Q: What does DFT-PBE give for Al$_3$PAsSb (P3m1, #156) (at 4 GPa)?
A: The lowest optical phonon at the zone centre (negative if imaginary) is 49.76 cm⁻¹.

Task: estimate the MACE-MPA-0 (machine-learned potential) result for BaCo$_2$SbAsO$_8$ (R3, #146).
Answer: shear modulus (Hill average) 27.34 GPa, Young's modulus (Hill average) 70.59 GPa, elastic constant C11 128.6 GPa, elastic constant C12 62.13 GPa, elastic constant C13 32.82 GPa and elastic constant C33 55.44 GPa

Q: What does PET-OMat-S (machine-learned potential) give for TlGaBi$_2$ (P4/mmm, #123) (+1.6% uniaxial strain along [100])?
A: The energy relative to the unstrained cell is 0.747 meV/atom and the uniaxial stress, positive in tension is 0.517 GPa.

Q: What does DFT (LDA) give for HfMoSi (Pnma, #62)?
A: The density of states within about 0.4 eV of the Fermi level is 0.438 states/eV per atom.

Q: What does DFT (r2SCAN) give for NbP (I41md) (-0.5% biaxial strain in the (001) plane)?
A: The volume is 16 Å³/atom.

Task: estimate the DFT (r2SCAN) result for Pt$_3$Zn$_3$Sn$_2$ (P$\bar{6}$m2, #187) (remark: doubtful: it includes the strain energy of another functional's geometry).
Answer: formation energy -0.3 eV/atom

Q: What does DFT-PBEsol give for Mo$_3$CrN$_4$ (C2/m, #12) (at 5 GPa)?
A: The longest distance from Mo to its first shell of neighbours is 2.149 Å and the change in volume is -1.347 %.

Q: What does rev-vdW-DF2 give for ordered W$_{0.5}$Mo$_{0.5}$S$_2$ (P$\bar{6}$m2, #187) (remark: without LO-TO splitting)?
A: The highest zone-center phonon is 460 cm-1.

Q: What does DFT-PBE give for KScNb$_2$O$_6$ (P4/mmm, #123) (at 10 GPa)?
A: The density of states within about 0.2 eV of the Fermi level is 0.476 states/eV per atom.

Q: What does DFT (LDA) give for MnCoPt$_6$ (P4/mmm, #123)?
A: The density of states within about 0.2 eV of the Fermi level is 1.366 states/eV per atom, the spin polarisation near the Fermi level is -30.01 % and the largest spin moment on one atom is 3.675 μB.

Task: estimate the DFT-PBEsol result for GeSi$_2$O$_6$ (C222, #21) (remark: doubtful).
Answer: hole mass (harmonic mean over directions) 3.037 m_e

Q: What does TPSS give for Sb$_2$InP$_3$ (P$\bar{6}$m2, #187) (on the lattice of Sb2GaP3)?
A: The density of states within about 0.2 eV of the Fermi level is 0.344 states/eV per atom.

Q: What does PBE+D3(BJ) give for Ga$_4$TeSe$_2$S (R3m, #160)?
A: The electron effective mass is 0.11 m_e.

Task: estimate the DFT-PBE result for Mg$_2$GeSiO$_6$ (R3, #146).
Answer: hole mass (harmonic mean over directions) 2.271 m_e, shear modulus (Hill average) 103.1 GPa, Young's modulus (Hill average) 258.5 GPa, elastic constant C11 372.5 GPa and elastic constant C12 134.3 GPa

Q: What does DFT-PBEsol give for B1 CdTe (on the lattice of HgTe)?
A: The density of states within about 0.2 eV of the Fermi level is 0.438 states/eV per atom, the mean Fermi velocity is 5.795 10⁵ m/s, the shear modulus (Hill average) is 21.07 GPa, the Young's modulus (Hill average) is 56.19 GPa, the elastic constant C11 is 101.9 GPa and the elastic constant C12 is 33.30 GPa.
When unstrained CdTe (F-43m) is measured, the shear modulus is 14.2 GPa. When unstrained CdTe (zincblende, F-43m) is measured, the Young's modulus is 37 GPa.

Task: estimate the DFT (r2SCAN) result for K$_2$WO$_4$ (C2/m, #12).
Answer: hole mass (harmonic mean over directions) 3.129 m_e

Task: estimate the PBE+D3(BJ) result for Ca2CdSnF8 (P4mm).
Answer: density 4.287 g/cm³, mean distance to the nearest neighbour 2.232 Å, lattice constant a 4.325 Å, lattice constant c 9.594 Å and mean distance from the Cd site to its 5 nearest neighbours 2.169 Å

Task: estimate the MACE-MPA-0+D3(BJ) (machine-learned potential) result for NaLiTa$_2$O$_6$ (Fm$\bar{3}$m, #225).
Answer: longitudinal speed of sound in a polycrystal 7.102 km/s, transverse speed of sound in a polycrystal 3.945 km/s and elastic Debye temperature 565.7 K

Task: estimate the GW (G0W0 from PBE) result for K2TaSbO6 (Fm-3m).
Answer: calculated band gap 4.5 eV

Task: estimate the DFT (LDA) result for GaAlPSb (R3m).
Answer: volume 24 Å³/atom

Task: estimate the DFT (LDA) result for ordered Ge$_{0.75}$Si$_{0.25}$ (P$\bar{4}$m2, #115).
Answer: elastic Debye temperature 402.9 K

Q: What does DFT-PBEsol give for SnWO$_5$ (Pmc2$_1$, #26) (-2% uniaxial strain along [001]) (remark: doubtful: two programs disagree under PBEsol)?
A: The hole mass (harmonic mean over directions) is 4.085 m_e.

Task: estimate the HSE06@PBE result for W$_2$Mo$_2$STe$_7$ (Pm, #6) (+2% uniaxial strain along [100], other dimensions held).
Answer: calculated smallest direct gap 1.204 eV

Task: estimate the GFN1-xTB (tight binding) result for 2H-WSSe (P6$_3$mc, #186).
Answer: lowest optical phonon at the zone centre (negative if imaginary) 23.45 cm⁻¹